Simulation summary

| compound | case | method | remark | result |
|---|---|---|---|---|
| O-deficient, Ga-doped monoclinic Hf0.75Zr0.25O2 (P21/c), 12.5% of cation sites holding Ga and 3.12% of O sites empty for charge neutrality | cell and ions relaxed to zero stress, single Hf21Zr7Ga4O62 SQS cell | DFT (PBEsol) | - | tr(ε^S)/3 (static, relative) 18.6; lowest principal static κ at fixed strain 15.8; middle eigenvalue of the static dielectric tensor at fixed strain 19.1; ε_max^S (static, largest principal value) 20.9 |
| polar orthorhombic HfO2 (space group Pca2_1) with 6.25% of the cations replaced by Y and 3.12% by Mo | cell and ions relaxed to zero stress, single Hf29Y2MoO64 SQS cell | r2SCAN+rVV10 | - | tr(ε^S)/3 (static, relative) 22.3; static dielectric tensor component ε11 at fixed strain, with 1 along the long axis a 19.6; static dielectric constant along b at fixed strain 24.4; static k value along the polar c axis at fixed strain 23.0 |
| Ruddlesden-Popper Sr5Ti4O13 with 2 Al for Ti and 1 O vacancy in 2 formula units | lowest arrangement found, stress-free, space group C2, the ideal Ruddlesden-Popper cell's axes a ≤ b, single domain at 0 K and fixed strain | DFT (PBEsol) | the same calculation in r2SCAN+rVV10 missed its lab check; the cell is polar, so this may be a frozen ferroelectric's response | mean static dielectric constant ε0 98.4; static εr (E ∥ a) 130; static permittivity εb 133; static k value in the c direction 32.4 |
| K-doped tetragonal (P42/nmc) HfO2 with K on 6.25% of cation sites and compensating vacancies on 4.69% of O sites | cell and ions relaxed to zero stress, single Hf30K2O61 SQS cell | DFT-LDA | the same calculation in r2SCAN+rVV10 missed its lab check; the tetragonal cell is distorted, and is tetragonal only on average; the cell is held, and may deform if free | tr(ε^S)/3 (static, relative) 28.9; lowest principal static κ at fixed strain 22.5; middle eigenvalue of the static dielectric tensor at fixed strain 24.6; ε_max^S (static, largest principal value) 39.5 |
| rocksalt MgO with 1 B_Mg and 1 N_O per 16 f.u. | most stable configuration found, fully relaxed cell, monoclinic Cm, pseudocubic a ≤ b ≤ c, monodomain, constant strain, T = 0 K | r2SCAN+rVV10 with PBEsol's Born charges and ε∞ | this method missed its lab check; r2SCAN+rVV10 misses the rise in permittivity seen in real (Be,Mg)O films | mean static dielectric constant ε0 9.85; static εr (E ∥ a) 9.59; static permittivity εb 9.99; static k value in the c direction 9.99 |
| monoclinic (P21/c) HfO2 with La on 6.25% of the cation sites and compensating vacancies on 1.56% of the O sites | clamped to the polar phase's (111) plane at +3% biaxial strain, in its own lowest orientation, one quasi-random Hf30La2O63 cell | DFT (PBEsol) | not checked against measurements | tr(ε^S)/3 (static, relative) 20.4; static permittivity normal to the film at fixed strain, with its long axis at about 55° to the film's normal, its twofold axis at about 55° to the film's normal and the normal within its obtuse angle 20.2; direction-averaged optical permittivity 5.06; lowest principal static κ at fixed strain 16.9; middle eigenvalue of the static dielectric tensor at fixed strain 20.9; ε_max^S (static, largest principal value) 23.3 |
| polar orthorhombic (Pca21) ZrO2 with S on 1.56% of the anion sites | stress-free, Zr32O63S cell | DFT-LDA | - | tr(ε^S)/3 (static, relative) 24.8; static dielectric tensor component ε11 at fixed strain, with 1 along the long axis a 21.8; static dielectric constant along b at fixed strain 27.2; static k value along the polar c axis at fixed strain 25.5 |
| silicon and cerium co-doped tetragonal-phase Hf0.5Zr0.5O2 (P42/nmc), at 6.25% and 6.25% of cation sites, respectively | cell and ions relaxed to zero stress, single Hf14Zr14Si2Ce2O64 SQS cell | r2SCAN+rVV10 | this method missed its lab check; the tetragonal cell is distorted, and is tetragonal only on average; the cell is held, and may deform if free; linear only in small fields; functionals disagree widely | tr(ε^S)/3 (static, relative) 35.5; lowest principal static κ at fixed strain 19.4; middle eigenvalue of the static dielectric tensor at fixed strain 40.4; ε_max^S (static, largest principal value) 46.6 |
| P21/c ZrO2 with C substituting on 3.12% of anion sites, charge-balanced by O vacancies at 3.12% site concentration | Zr32C2O60 periodic cell, no epitaxial constraint, relaxed lattice | HSE06 hybrid DFT | - | tr(ε^S)/3 (static, relative) 19.3; lowest principal static κ at fixed strain 17.4; middle eigenvalue of the static dielectric tensor at fixed strain 20.2; ε_max^S (static, largest principal value) 20.4 |
| monoclinic (P21/c) HfO2 with Sc on 6.25% of cation sites and H on 3.12% of anion sites | cell and ions relaxed to zero stress, single Hf30Sc2O62H2 SQS cell | r2SCAN+rVV10 | - | tr(ε^S)/3 (static, relative) 16.9; lowest principal static κ at fixed strain 14.1; middle eigenvalue of the static dielectric tensor at fixed strain 17.6; ε_max^S (static, largest principal value) 18.9 |
| (111) CaTiO3/CaHfO3 perovskite SL | 3/1 cation-plane sequence, zero-stress P21/c monodomain, pseudocubic convention a ≤ b ≤ c, fixed-strain response at 0 K | DFT (PBEsol) | the same calculation in r2SCAN+rVV10 missed its lab check; r2SCAN+rVV10 overestimates undoped CaTiO3's permittivity | mean static dielectric constant ε0 138; static permittivity ε⊥ perpendicular to the layers 107; static εr (E ∥ a) 126; static permittivity εb 144; static k value in the c direction 144 |
| tetragonal (P42/nmc) Hf0.5Zr0.5O2 with Se on 6.25% of the anion sites | stress-free, one quasi-random Hf16Zr16O60Se4 cell | DFT-LDA | the same calculation in r2SCAN+rVV10 missed its lab check; the tetragonal cell is distorted, and is tetragonal only on average; linear only in small fields | tr(ε^S)/3 (static, relative) 44.4; lowest principal static κ at fixed strain 21.8; middle eigenvalue of the static dielectric tensor at fixed strain 49.4; ε_max^S (static, largest principal value) 62.1 |
| charge-compensated La/Ti co-doped polar orthorhombic Hf0.5Zr0.5O2 (Pca2_1) with La on 12.5% and Ti on 6.25% of cation sites and vacancies on 3.12% of O sites | cell and ions relaxed to zero stress, single Hf13Zr13La4Ti2O62 SQS cell | DFT (PBEsol) | - | tr(ε^S)/3 (static, relative) 27.3; static dielectric tensor component ε11 at fixed strain, with 1 along the long axis a 23.5; static dielectric constant along b at fixed strain 27.0; static k value along the polar c axis at fixed strain 31.3 |
| polar orthorhombic (Pca21) Hf0.75Zr0.25O2 with Ti on 3.12% of the cation sites | stress-free, one quasi-random Hf23Zr8TiO64 cell | r2SCAN meta-GGA | - | tr(ε^S)/3 (static, relative) 24.0; static dielectric tensor component ε11 at fixed strain, with 1 along the long axis a 20.8; static dielectric constant along b at fixed strain 26.3; static k value along the polar c axis at fixed strain 24.9 |
| titanium-doped tetragonal-phase Hf0.75Zr0.25O2 (P42/nmc), doping level 6.25% of cation sites | cell and ions relaxed to zero stress, single Hf23Zr7Ti2O64 SQS cell | DFT-LDA | the same calculation in r2SCAN+rVV10 missed its lab check; the cell is held, and may deform if free; linear only in small fields; the atoms moved further after the cell was relaxed, which leaves some stress | tr(ε^S)/3 (static, relative) 62.0; lowest principal static κ at fixed strain 19.7; middle eigenvalue of the static dielectric tensor at fixed strain 74.9; ε_max^S (static, largest principal value) 91.3 |
| tetragonal Hf0.5Zr0.5O2 in P42/nmc with Al at 3.12% and Gd at 3.12% of the cation sites and O vacancies at 1.56% of the O sites for charge neutrality | cell and ions relaxed to zero stress, single Hf15Zr15AlGdO63 SQS cell | r2SCAN meta-GGA | the same calculation in r2SCAN+rVV10 missed its lab check; the tetragonal cell is distorted, and is tetragonal only on average; functionals disagree widely | tr(ε^S)/3 (static, relative) 69.6; lowest principal static κ at fixed strain 19.8; middle eigenvalue of the static dielectric tensor at fixed strain 41.4; ε_max^S (static, largest principal value) 147.6 |